* strontium zinc tungstate (C2/m): DD-r2SCANH with spin-orbit coupling computed band gap 5.30 eV
* ScFe₆Ga₆ (Immm): PBE largest atomic moment 1.93 μB, magnetisation 0.70 T, size of the spin polarisation at Fermi level 36 %, lead of parallel spins over the best other order 13 meV per magnetic atom
* CaRh3Ge2 (Imma): r2SCAN volume 16.9 Å³ per atom
* VBeB₂ (Cmcm): r2SCAN volume 7.7 Å³ per atom
* CeOBr (P6₃/mmc): r2SCAN+rVV10 volume 21.4 Å³ per atom
* AgBaF₄ (I4/mcm): r2SCAN density 5.03 g/cm³, energy above competing phases -9 meV/atom, cohesive energy 4.17 eV/atom
* EuMg₃SiN₄ (I4₁/a): r2SCAN computed least direct gap 0.52 eV
* Ag₂PtBr₆ (R3̄): HSE06 computed band gap 1.99 eV
* KCoO₂ (P4/nmm): PBE largest atomic moment 2.39 μB, magnetisation 0.00 T, lead of parallel spins over the best other order -254 meV per magnetic atom
* LiSrBi (Pnma): HSE06 volume 28.9 Å³ per atom
* Y₃RhTe₄ (Cc): r2SCAN+rVV10 bulk modulus 70 GPa
* CsFeTiO₄ (F4̄3m): r2SCAN+U+rVV10 volume 21.6 Å³ per atom
* InGePN4 (I-4): r2SCAN density 5.24 g/cm³, energy above competing phases -97 meV/atom, cohesive energy 4.46 eV/atom
* TaVCN (R3m): r2SCAN volume 10.0 Å³ per atom
* NaAlCrO₅ (P2₁), no spin: r2SCAN+U formation energy -2.27 eV per atom
* Nb₂IrB₂ (P4/mnc): PBE volume 12.1 Å³ per atom
* LiCuO₂ (C2/m), no spin: r2SCAN formation energy -1.25 eV per atom
* NaMn₂SbTe (P1): r2SCAN+rVV10 density 4.73 g/cm³, energy above competing phases 52 meV/atom, cohesive energy 3.18 eV/atom
* ThCr2Si2-type BaRu₂As₂: r2SCAN+rVV10 bulk modulus 89 GPa
* Ni₂InRuO₆ (R3), start: HSE06: spin-polarised G0W0@HSE06 margin from the conduction edge up to the lowest empty d level by G0W0 from HSE06 0.00 eV
* Rb₃ZnP₂H (Cm), start: HSE06: GW (G0W0@HSE06) computed band gap 2.80 eV
* HfTiO2 (P-6): r2SCAN shear modulus 140 GPa, Young's modulus 348 GPa
* Ni₂CoSe₄ (Fd3̄m): r2SCAN largest atomic moment 1.92 μB, magnetisation 0.05 T, size of the spin polarisation at Fermi level 47 %
* magnesium sulfide (Pm3̄m): r2SCAN formation energy -0.81 eV per atom [lab value: MgS (Fm-3m): formation enthalpy = -346 kJ/mol (298.15 K)]
* MgTlBi (P-62m): r2SCAN+rVV10 shear modulus 14 GPa, Young's modulus 36 GPa
* NaAg₂F₆ (P1): HSE06 computed band gap 1.26 eV
* IrTeI (Pmmn): r2SCAN+D4 density 8.55 g/cm³, energy above competing phases 31 meV/atom, states at Fermi level 0.13 per eV per atom
* magnesium indium selenide (P2₁/m): r2SCAN density 4.80 g/cm³, energy above competing phases 26 meV/atom, cohesive energy 3.28 eV/atom
* K₂P₃ (Fmmm): LAK computed band gap 1.08 eV
* MnIF7 (P4/nmm): r2SCAN net magnetic moment 0.00 μB per atom
* Sr3Ca5Ni (P3m1): PBE net magnetic moment 0.00 μB per atom
* ZrNbF₆ (Fm3̄m): r2SCAN largest atomic moment 1.51 μB, magnetisation 0.00 T, lead of parallel spins over the best other order -17 meV per magnetic atom